At the r2SCAN+rVV10 level, Fr<sub>2</sub>NaYbCl<sub>6</sub> [Fm-3m, no. 225] shows an electron DOS mass m<sub>de</sub> of 15 m_0, an effective DOS N<sub>c</sub> (T = 300 K) of 1.5e+21 per cm³, a m<sub>h</sub> of 4.6 m_0, a valence band DOS mass of 7.1 m_0, an effective density of states in the valence band at 300 K of 4.8e+20 per cm³ and a splitting between the top valence band and the next same-spin band of 0.00 eV.
According to r2SCAN+rVV10, Tl3Ce3ScS8 [R-3m] has a Tl 6s orbital occupancy per atom of 1.9, an E<sub>F</sub>-referenced center of mass of the occupied Tl 6s partial DOS of -4.70 eV, a Tl 6p orbital occupancy per atom of 0.9, a Ce 5d orbital occupancy per atom of 1.9, a Ce 4f orbital occupancy per atom of 1.1 and an E<sub>F</sub>-referenced center of mass of the occupied Ce 4f partial DOS of -0.65 eV.
At the r2SCAN shifted to the HSE06 gap level, Na3Mn2US6 [C2/m] shows a zero-frequency electronic refractive index of 2.43, an electronic dielectric constant of 5.93, a n at 589 nm of 2.81, a long-wavelength birefringence of 0.273, a birefringence (λ = 589 nm) of 0.561 and a direct optical absorption onset E<sub>onset</sub> at 1 μm⁻¹ of 2.28 eV.
At the r2SCAN level, Sc<sub>2</sub>Mn<sub>17</sub>C<sub>3</sub> [P1, no. 1] shows a J<sub>s</sub> of 0.12 T and a spin polarization at the Fermi level of -6 %.